First-principles data

Q: What does hybrid DFT (HSE06) give for W2MoVTe8 (P3m1)?
A: The largest on-site spin moment is 1.439 μ_B.

Q: What does DFT (PBEsol) give for Cd₄AuAgZr₂ (Amm2) (on the lattice of Zr2AgAuZn4)?
A: The DOS near E_F (about ±0.2 eV) is 0.470 states/eV per atom.

Task: estimate the rVV10 result for C₂H₄O₂SSe (Pc) (-3% uniaxial strain along [010], other dimensions held).
Answer: electron effective mass m* 1.00 m0

Task: estimate the r2SCAN+rVV10 result for SnPbSSe (Pmm2).
Answer: ΔE_f -0.6 eV atom⁻¹